Computed values

According to rVV10, a neutral Te vacancy (site 3 of 4) in WTiMo2Te8 (Cm) (24-atom cell, from the pure elements) has an E_f of 2.9 eV.

At the PET-OMat-S (machine-learned potential) level, a neutral C vacancy (site 3 of 3) in Ti8C5 (R-3m) (26-atom cell, C-rich) shows an E_f of 1.9 eV.

At the revTPSS level, the (100) surface of TaNbO5 (Pmn21) (5.8 Å film) shows a calculated E_g of 2.3 eV.

At the MACE-MPA-0 (machine-learned potential) level, neutral O in an interstitial position (Oᵢ) in cubic Au (Fm3̄m, #225) (vs. pure elements, 27 atoms/cell) shows an E_f of 1.5 eV.